Simulation summary

r²SCAN predicts that an In atom (with a share of the trapped electrons; neighbours O at 2.10, 2.14 and 2.21 Å; nearest metal Zn at 2.63 Å; 4.96 Å from the defect) at interstitial H (charge -1; as a hydroxyl; nearest metals Zn at 2.4 Å, In at 2.7 Å, Ga at 3.0 Å, Zn at 3.4 Å and Zn at 4.0 Å) in low-density amorphous InGaZnO4 (4.75 g/cm³) (remark: not checked against measurements; a learned potential made the glass; metals trap two of the electrons, and in HSE06 such forms are almost never as stable as charge +1; includes a lasting rearrangement of the glass; without the cell's charged background, about 0.2 eV higher per unit of positive charge; with the core hole its sign may differ) has an initial-state In 1s binding-energy shift (relative to its element's mean in the defect-free film) of -0.01 eV and an initial-state In 1s binding-energy shift (relative to the same atom without the defect) of 0.37 eV.